Computed values

SCAN+rVV10 run on Mg2MoWSe8 (C2) (remark: doubtful: the cell and its end members may not have kept one structure) finished: mixing enthalpy with respect to C2/c MgWSe4 and C2/c MgMoSe4 = -0.048 meV per atom